crystal & space group & case & theory & remark & result \\
\hline
interstitial H in a stack of amorphous Al2O3 between Ru(0001) electrodes & - & 1.1 Å from the electrode's outer plane at interface 1, 10.5×10¹³ per cm² & HSE & one site in one model; run without spin; not checked against measurements & defect formation energy for electrons exchanged with the electrode Fermi level, with respect to H$_{2}$ molecules -0.73 eV \\
monoclinic HfO$_{2}$ & No. 14 & Hf vacancy (V$_{\mathrm{Hf}}$), total magnetic moment 1 μB for q = -1 and 0 μB for q = -2, metastable configuration at q = -1 & HISS & one charge is never the lowest (negative U); such barriers missed their lab check, and real ones can be far lower & classical electron capture barrier at charge -1 from the configuration coordinate diagram 0.83 eV; nonradiative electron capture barrier in the Marcus approximation, charge state -1 before capture 0.76 eV \\
Ni in place of one Si atom in the top plane of the Si-terminated C54-TiSi2(111) surface & - & axes a < b < c & rev-vdW-DF2 & this method missed its lab check on pure metals; the clean surface is partly reconstructed & E$_{sub}$ (Ni replacing Si, vs. solid Si and FM solid Ni) 0.84 eV; ΔE$_{seg}$ (this site minus the equivalent site at 4.4 Å depth) 0.16 eV \\
Cl$_{2}$ adsorbed on hydroxylated wurtzite ZnO(10-10), with 3.0 terminal OH, 3.0 bridging OH and 3.0 H$_{2}$O per nm² & - & molecular adsorption, coverage 0.75 nm⁻² & RPBE-D3//r2SCAN+rVV10 & not checked against measurements & ΔE$_{ads}$ (negative means binding) -0.29 eV \\
wurtzite ZnO with Be on 4.17% of the cation sites & - & stress-free, one quasi-random Zn46Be2O48 cell & r2SCAN+rVV10 & - & density (ρ) 5.731 g/cm³; effective polar phonon frequency perpendicular to c 413 cm^-1; effective polar phonon frequency parallel to c 394 cm^-1 \\
polar orthorhombic (Pca21) Hf0.5Zr0.5O2 with Y on 3.12% of the cation sites, Ga on 3.12% of the cation sites and compensating vacancies on 1.56% of the O sites & - & stress-free, one quasi-random Hf15Zr15YGaO63 cell & HSE & not checked against measurements & calculated VBM–CBM gap (counting any defect levels) 5.1 eV \\
adsorbate-free AlN(10-10) & - & reaction AlCl3(g) → AlCl2* + Cl* (dissociative adsorption; AlCl2 goes to the N atom and Cl to the Al atom) at two bonded surface atoms (bare Al and bare N), 1.23 nm² slab cell & transition-state theory on RPBE//r2SCAN+rVV10 & r2SCAN+rVV10 missed its lab check on barriers & log k (base 10, s⁻¹) referenced to the adsorbed state, T = 1100 °C 12.2; log k (base 10, s⁻¹) referenced to the adsorbed state, T = 1350 °C 12.2; log k (base 10, s⁻¹) referenced to the adsorbed state, T = 1600 °C 12.3 \\
Si$_{3}$N$_{4}$ glass & - & one Ne atom, single-cell bottleneck in a ring containing 5 silicon and 5 nitrogen atoms, center-to-nearest-atom distance 2.01 Å in the pristine glass, closest approach 2.23 Å between Ne and N & r2SCAN on r2SCAN+rVV10 geometries & not checked against measurements; a learned potential made the glass & gas permeation barrier, taken as the maximum insertion energy along the easiest path through the glass with respect to the free gas 3.00 eV; migration energy E$_{m}$ (deepest site to the peak of the lowest-barrier path across the glass) 2.80 eV \\
4H-SiC & - & Ge-H pair (Ge$_{\mathrm{Si}}$–H$_{\mathrm{i}}$), 4H polytype, charge +1, Cs symmetry, local vibrational mode: the 2nd highest of 2, a bend or wag of H across its bond to C & r²SCAN & - & fraction of the mode's kinetic energy localized on the defect's H atom 0.77; mode KE fraction on one Si (1.78 Å from defect H) 0.10; mode KE fraction on one C (1.11 Å from defect H) 0.04; angle between the c axis and the displacement of the defect H atom 30 ° \\
FeSi-type RuSi & No. 198 & P-for-Si substitution (P$_{\mathrm{Si}}$) & DD-RSH-CAM & - & nearest-neighbour P–Ru distance, charge state 0 2.31 Å; displacement of P from the lattice site in charge state 0 0.06 Å \\
pristine W(110) & - & reaction Ru(EtCp)2 → C14H17Ru* + H* (by C-H scission; Ru(EtCp)2 = bis(ethylcyclopentadienyl)ruthenium) at a full inhibitor layer of (dimethylamino)trimethylsilane (bound by SiMe3(NMe2) → SiC5H14N* + ½ H2; 2.0 per nm²), lateral cell area: 1.48 nm² & optB88-vdW//r2SCAN+rVV10 & not checked against measurements; the inhibitors move aside, over an unknown barrier & saddle-point energy relative to the isolated reactants 0.86 eV; E$_{TS}$ − E$_{IS}$, with the adsorbed state as initial state (IS) 1.73 eV; increase in TS energy caused by the inhibitor, relative to the uninhibited surface, each at its best site 3.98 eV; reaction energy to the adsorbed products, relative to the separated reactants -0.63 eV \\
the reaction CH2NH* → CH2* + NH* on Ni/Si-terminated NiSi(111) & - & - & RPBE//rev-vdW-DF2 & not checked against measurements & Δ$_{r}$E for separately adsorbed species -0.25 eV \\
pristine Ru(0001) & - & (cyclopentadienyl)tris(dimethylamido)hafnium adsorbed on a full inhibitor layer of pivalic acid (bound by tBuCOOH → C5H9O2* + ½ H2; 3.8 per nm²), less one molecule per cell,, lateral cell area: 1.57 nm² & transition-state theory on optB88-vdW//r2SCAN+rVV10 & not checked against measurements; with estimated vibrations & Arrhenius activation energy of molecular desorption at 250 °C 0.84 eV; log10 of the molecular desorption rate constant in s⁻¹ at 150 °C 9.1; log10 of the molecular desorption rate constant in s⁻¹ at 250 °C 11.0; log10 of the molecular desorption rate constant in s⁻¹ at 350 °C 12.3 \\
an isolated pair of neutral Sc and Sn atoms & - & lowest electronic state found, classical scattering by the repulsive part of the potential, by centre-of-mass energy & scalar-relativistic CCSD(T) & not checked against measurements & momentum-transfer cross section at 100 eV 4.68 Å²; momentum-transfer cross section at 300 eV 2.77 Å²; momentum-transfer cross section at 1000 eV 1.43 Å²; momentum-transfer cross section at 3000 eV 0.723 Å² \\
elementary step Al(C$_{2}$H$_{5}$)F* → Al(C$_{2}$H$_{5}$)* + F* on the Al-terminated (110) surface of γ-TiAl & - & - & harmonic transition-state theory on rev-vdW-DF2 & this method missed its lab check on barriers & log10(k$_{1}$/s⁻¹), forward step, T = 200 °C 8.7; log10(k$_{1}$/s⁻¹), forward step, T = 300 °C 9.5; log10(k$_{1}$/s⁻¹), forward step, T = 400 °C 10.0; log10 of the reverse reaction rate per site in s⁻¹ at unit coverages and 300 °C 11.7 \\
one Rh atom replacing one Si atom 4.5 Å under the Si-terminated (111) face of CoSi$_{2}$ & - & - & rev-vdW-DF2 & this method missed its lab check on pure metals; the thin clean slab is slightly more stable with its upper planes slid & substitution energy of Rh for Si relative to bulk Rh and bulk Si 0.25 eV; ΔE$_{seg}$ (this site minus the equivalent site at 6.1 Å depth) -0.02 eV \\
a 5-atom Cu cluster on α-cristobalite SiO2(101) with 2.4 OSiMe3 and 2.4 OH per nm² & - & unreacted with the surface & r2SCAN+rVV10 & this method missed its lab check; may include a change of the surface itself; an atom lies within the surface; the flat form isn't level & energy of the heaped or upright form less the flat-lying form -1.20 eV \\
amorphous indium-gallium oxide (1:1 In:Ga) & - & In atom (neighbours O at 2.08, 2.15, 2.19, 2.21, 2.24 and 2.39 Å; nearest metal In at 3.18 Å; 3.15 Å from the defect) at interstitial H (charge +1; as a hydroxyl; nearest metals Ga at 2.3 Å, Ga at 2.3 Å, Ga at 2.5 Å, Ga at 2.9 Å and In at 3.2 Å) & HSE06 on r2SCAN geometries & such values missed their lab check, which had only other elements; a learned potential made the glass & ¹¹⁵In NQCC (C_Q) 281 MHz; quadrupolar asymmetry 0.48 \\
an isolated pair of neutral V and Tc atoms & - & lowest electronic state found, relative to the separate atoms & scalar-relativistic r2SCAN & not checked against measurements; r2SCAN's free V atom has a configuration that isn't the lowest in CCSD(T); r2SCAN's free Tc atom has a configuration that isn't the lowest in CCSD(T) & potential energy of interaction with the atoms 0.9 Å apart 163.8 eV; potential energy of interaction with the atoms 1 Å apart 93.48 eV; potential energy of interaction with the atoms 1.1 Å apart 52.52 eV; potential energy of interaction with the atoms 1.2 Å apart 27.93 eV; potential energy of interaction with the atoms 1.3 Å apart 13.14 eV; potential energy of interaction with the atoms 1.4 Å apart 4.516 eV \\
a Ge dangling bond (backed by two Ge and one O) with added F near the interface of Al2O3 on Ge(001) & - & 0.8 Å into the Ge from interface 1, the upper (001) face of Ge against Al2O3 & HSE & one site in one model; shallow levels aren't counted; a lower structure may be missing; the passivant also bonds to other atoms & stable charge state throughout the Ge band gap 0.00 e \\
InGaZnO$_{4}$ & No. 10 & Li-Si pair (Li$_{\mathrm{Zn}}$–Si$_{\mathrm{Ga}}$), cation-ordered supercell, global-minimum configuration found per charge state & DD-r2SCAN & not checked against measurements & Ω$_{rel}$ for q = +1 with E$_{F}$ at the valence-band maximum -1.1 Å3; defect relaxation volume in charge state +1 at E$_{F}$ = E$_{CBM}$ 2.6 Å3 \\
the gas-phase reaction TaCl4(hfac) → TaCl4 + hfac & - & hfac: hexafluoroacetylacetonato & a collision-limit estimate on CCSD(T)//PBE0-D3(BJ) & not checked against measurements & log10 k$_{∞}$ (s⁻¹), upper bound, 200 °C -23.3; log10 k$_{∞}$ (s⁻¹), upper bound, 300 °C -15.5; log10 k$_{∞}$ (s⁻¹), upper bound, 400 °C -10.0 \\
monolayer MoS2, after adsorbing 11.5 F per nm² & - & reaction 1/2 F2(g) → F(surface), 1.40 nm² cell & HSE06//r2SCAN+rVV10 & not checked against measurements; a rebuilt layer, which a real surface needn't reach; its electronic state is in doubt & avg. reaction energy, zero to current coverage -1.69 eV; mean ΔE$_{rxn}$ from 5.7 nm⁻² up to this coverage -1.76 eV \\
uncharged aqueous species [NiCl(OH)(H$_{2}$O)$_{4}$] & - & geometry: octahedral, multiplicity: 3 & B3LYP-D4/C-PCM with 12 explicit outer waters & - & average nickel–chlorine bond length 2.490 Å; mean nickel–oxygen distance for coordinated OH⁻ 2.043 Å; average Ni–O$_{w}$ bond distance 2.126 Å; number of solute–H···OH₂ hydrogen bonds to the outer waters 8; total number of HBs accepted from the outer solvating waters 7 \\